Simulation summary

HSEsol run on Au1 Ni1 (No. 129), pressure: 8 GPa (remark: doubtful: the cells may be in different spin or electronic states, so their differences needn't come from the stated change) finished: net magnetization = 0.38 μB per atom
r2SCAN meta-GGA run on Ge1 Pt1 (No. 44), same cell size and shape as SnGe finished: mean nearest-neighbor separation = 2.474 angstrom, average Pt-site bond length (4 nearest neighbors) = 2.515 angstrom